DFT results

Calculations on Y2LuCrO (yttrium lutetium chromium oxide) (P4/mmm, #123) (P = 15 GPa) with TASK yield a net magnetic moment μ of 0.80 μB/atom.

With PBEsol+SOC, we obtain for BaCoSiO6 (P312) (remark: not the ground state) a net magnetic moment μ of 0.31 μB/atom.

With LDA, we obtain for the Fe-Pt-Ni compound FePt2Ni (P4/mmm, #123) ((001) biaxial strain, ε = +1%) a net magnetic moment μ of 1.12 μB/atom.

Calculations on BaSrCrTaO6 (F-43m, #216) with PBEsol+SOC (remark: not the ground state) yield a net magnetic moment μ of 0.30 μB/atom.

Calculations on TaV2S6 (R-3) with v2-sregTM yield a net magnetic moment μ of 0.32 μB/atom.

With PBEsol, we obtain for NiRhF6 (R-3) (+2.4% biaxial strain in the (0001) plane) a net magnetic moment μ of 0.37 μB/atom.

With PBEsol+SOC, we obtain for TaMo2CrO6 (tantalum molybdenum chromium oxide) (R3, #146) (remark: doubtful) a net magnetic moment μ of 0.08 μB/atom.

With HSE06, we obtain for ZnRhF6 (zinc rhodium fluoride) (R-3, #148) a net magnetic moment μ of 0.12 μB/atom.